Simulation summary

PBEsol run on VGaAl₂ [No. 139] finished: electrical resistivity of a square nanowire 8 nm wide at room temperature = 88.4 uOhm cm
PBEsol run on B2 RhAl [Pm-3m] finished: electrical resistivity of a square nanowire 8 nm wide at room temperature = 35.2 uOhm cm
PBEsol run on YPd₂BeSi [No. 107] finished: electrical resistivity of a square nanowire 8 nm wide at room temperature = 35.2 uOhm cm
PBEsol run on Th2Bi2AsSe [P4mm] finished: electrical resistivity of a square nanowire 8 nm wide at room temperature = 26.4 uOhm cm
PBEsol run on SrHgSi [No. 194] finished: electrical resistivity of a square nanowire 8 nm wide at room temperature = 99.6 uOhm cm
PBEsol run on NaAu₄Cd₂ [No. 139] finished: electrical resistivity of a square nanowire 8 nm wide at room temperature = 27.9 uOhm cm
PBEsol run on Th₃TlN [No. 221] finished: electrical resistivity of a square nanowire 8 nm wide at room temperature = 34.5 uOhm cm
PBEsol run on InThTe [P4/nmm] finished: electrical resistivity of a square nanowire 8 nm wide at room temperature = 35.4 uOhm cm